{"compound": "C8MgSi8", "space_group": "P-6m2, #187", "method": "PBEsol", "bulk elastic modulus [GPa]": 199}
{"compound": "Ba2Ta6Nb9O32", "space_group": "R-3", "method": "r²SCAN", "bulk elastic modulus [GPa]": 143}
{"compound": "Be2CuPt", "space_group": "Fm-3m, #225", "method": "r2SCAN+rVV10", "bulk elastic modulus [GPa]": 193}
{"compound": "CaGaTiN3", "space_group": "Cc", "method": "r²SCAN", "bulk elastic modulus [GPa]": 148}
{"compound": "MnO2", "space_group": "Pbcn, #60", "experiment": "MnO2 (phase not stated): bulk modulus 340 GPa (polycrystal, adiabatic, Birch-Murnaghan fit, initial density 4.31 g/cm3, shock-wave Hugoniot)", "method": "r2SCAN+U", "bulk elastic modulus [GPa]": 229}
{"compound": "Ga5InN6", "space_group": "Pmc21, #26", "method": "r²SCAN", "bulk elastic modulus [GPa]": 185}
{"compound": "CuNa4O3", "space_group": "Immm, #71", "method": "r2SCAN+U", "bulk elastic modulus [GPa]": 49}
{"compound": "Y4InS3", "space_group": "Pm-3m", "method": "r²SCAN", "bulk elastic modulus [GPa]": 79}
{"compound": "FePd", "space_group": "P4/nmm, #129", "method": "r²SCAN", "bulk elastic modulus [GPa]": 172}
{"compound": "Co7CuFe8", "space_group": "Pm-3m, #221", "method": "r²SCAN", "bulk elastic modulus [GPa]": 196}
{"compound": "Be2SiSe4", "space_group": "I-42m", "method": "r²SCAN", "bulk elastic modulus [GPa]": 56}
{"compound": "GeKSb", "space_group": "P63mc, #186", "method": "r2SCAN+rVV10", "bulk elastic modulus [GPa]": 31}